Fe2Pd3Zn (P4/mmm) | GGA-PBEsol | isotropic aggregate V_S: 2.800 km/s | Debye characteristic temperature from elastic data: 392.6 K
GaInLi2Te4 (I-4), at p = 8 GPa | HSE06 | calculated smallest direct gap: 2.791 eV
AuV5 (Cmmm) | GGA-PBEsol | incompressibility: 203 GPa
Zr3Ga (Pm-3m) | GGA-PBEsol | atomic volume: 19.8 Å³/atom